Computed values

According to HSE, hafnium on the zirconium site (next to 3 C) in Zr3AlCN in #164 (substituted fraction x = 1/18) has a density of states within about 0.4 eV of the Fermi level of 0.307 states/eV per atom. At the HSE level, a neutral titanium-on-tungsten antisite in Ti5WRu4 in #123 (40-site supercell) shows a density of states within about 0.4 eV of the Fermi level of 0.350 states/eV per atom. At the HSEsol level, AuSn3Te4 in R3m shows a density of states within about 0.4 eV of the Fermi level of 0.332 states/eV per atom. At the HSE level, Ti2CoIrRh2 in #13 shows a density of states within about 0.4 eV of the Fermi level of 0.484 states/eV per atom. At the rev-vdW-DF2 level, Ba3Zr2TaO9 in #164 shows a density of states within about 0.4 eV of the Fermi level of 0.187 states/eV per atom. According to r²SCAN+SOC, PbSn2HgTe4 in #10 has a density of states within about 0.4 eV of the Fermi level of 0.350 states/eV per atom. At the WC level, a neutral tungsten monovacancy (6-fold site) in Ta2WAlC2 in #156 (48-site supercell) shows a density of states within about 0.4 eV of the Fermi level of 0.281 states/eV per atom. According to HSE, Y3RhIn2Al3 in #157 has a density of states within about 0.4 eV of the Fermi level of 0.308 states/eV per atom. At the HSE12s level, TaNb5Co4Cu2 in #139 shows a density of states within about 0.4 eV of the Fermi level of 0.801 states/eV per atom. At the HSE level, lithium on the silicon site in C40 TaSi2 in #181 (doped with 5.56% lithium) shows a density of states within about 0.4 eV of the Fermi level of 0.217 states/eV per atom. According to r²SCAN, Ru2PtGa3 in P4/mmm has a density of states within about 0.4 eV of the Fermi level of 0.443 states/eV per atom. At the r²SCAN level, Ti2Ir2Co2ZnGa in #115 shows a density of states within about 0.4 eV of the Fermi level of 0.349 states/eV per atom, a spin polarisation near the Fermi level of 49.99 % and a largest spin moment on one atom of 1.114 μB. According to LDA, YCu6O8 in #225 has a density of states within about 0.4 eV of the Fermi level of 0.466 states/eV per atom. According to OFR2, Sr2Rh3Pt in #166 has a density of states within about 0.4 eV of the Fermi level of 0.928 states/eV per atom. At the LDA level, a neutral Ag vacancy (site 6 of 8) in Ag8CuIn3 in P3m1 (48-atom cell) (remark: doubtful: the cells may differ in a second way, such as a distortion that only some of them made, so their differences needn't come from the stated change) shows a density of states within about 0.4 eV of the Fermi level of 0.305 states/eV per atom. According to GGA-PBEsol, Cu substituting for Co in TiIrCo4 in F-43m (1 in 16) has a density of states within about 0.4 eV of the Fermi level of 1.234 states/eV per atom, a spin polarisation near the Fermi level of -49.22 %, a net spin moment of the cell of 21.47 μB and a largest spin moment on one atom of 1.498 μB. At the r²SCAN level, a neutral strontium monovacancy in SrCaAg2 in #51 (32-site supercell) shows a density of states within about 0.4 eV of the Fermi level of 0.532 states/eV per atom. At the LDA level, W substituting for Ta in TaNi9Sb2 in P4/mmm (1 in 4) shows a density of states within about 0.4 eV of the Fermi level of 0.729 states/eV per atom. At the HSE level, a neutral magnesium-on-scandium antisite in MgScPd6 in #123 (32-site supercell) shows a density of states within about 0.4 eV of the Fermi level of 0.579 states/eV per atom. According to GGA-PBEsol, iron on the iridium site in BaIr2In9 in #191 (substituted fraction x = 1/4) has a density of states within about 0.4 eV of the Fermi level of 0.279 states/eV per atom. According to GGA-PBEsol, a neutral rhodium monovacancy in SrCa3Rh in #2 (30-site supercell) has a density of states within about 0.4 eV of the Fermi level of 0.775 states/eV per atom. According to GGA-PBEsol, a neutral platinum-on-silicon antisite (6-fold site) in MgScPt4Si2 in #38 (24-site supercell) has a density of states within about 0.4 eV of the Fermi level of 0.395 states/eV per atom. According to LAK, carbon on the nitrogen site (site 1 of 4) in Hf5Zr3N8 in #10 (doped with 6.25% carbon) has a density of states within about 0.4 eV of the Fermi level of 0.276 states/eV per atom. According to SG4, a neutral V vacancy (14-fold site) in V6Al2C in Immm (36-atom cell) has a density of states within about 0.4 eV of the Fermi level of 0.833 states/eV per atom.